[GFN1-xTB (tight binding)] GeSi2N4 (Pm) (remark: doubtful): electron effective mass = 1.32 electron masses
[DFT-LDA] GeSnO4 (Cmmm), -3% uniaxial strain along [010] (remark: without LO-TO splitting): highest zone-center phonon = 839 cm⁻¹